First-principles data

Mg2PtCu (space group Pmmm, #47)
functional: DFT-r2SCAN
interband ε2 (3 eV): 7.1
interband ε2 (5 eV): 4.0

Ba2Cu3GaSn4 (space group P-4m2, #115)
functional: DFT-r2SCAN
interband ε2 (0.5 eV): 71
interband ε2 (0.75 eV): 31
interband ε2 (1 eV): 18
interband ε2 (1.25 eV): 13
interband ε2 (1.5 eV): 14
interband ε2 (2 eV): 15

MgPdPt (space group Pnma, #62)
functional: DFT-r2SCAN
interband ε2 (3 eV): 11
interband ε2 (5 eV): 5.5

δ′-LiAl3
functional: DFT-r2SCAN
interband ε2 (3 eV): 13
interband ε2 (5 eV): 2.1

Ta2SeS2 (space group P21/m)
functional: DFT-r2SCAN
interband ε2 (0.5 eV): 35
interband ε2 (0.75 eV): 18
interband ε2 (1 eV): 13
interband ε2 (1.25 eV): 11
interband ε2 (1.5 eV): 8.4
interband ε2 (2 eV): 5.7

Ti2GeSi3 (space group Pmmn, #59)
functional: DFT-r2SCAN
interband ε2 (3 eV): 20
interband ε2 (5 eV): 18

NbIrZn (space group P-62m, #189)
functional: DFT-r2SCAN
interband ε2 (0.5 eV): 53
interband ε2 (0.75 eV): 35
interband ε2 (1 eV): 17
interband ε2 (1.25 eV): 19
interband ε2 (1.5 eV): 30
interband ε2 (2 eV): 29

La2Ni2Al (space group P4/mbm, #127)
functional: DFT-r2SCAN
interband ε2 (0.5 eV): 79
interband ε2 (0.75 eV): 59
interband ε2 (1 eV): 37
interband ε2 (1.25 eV): 29
interband ε2 (1.5 eV): 26
interband ε2 (2 eV): 21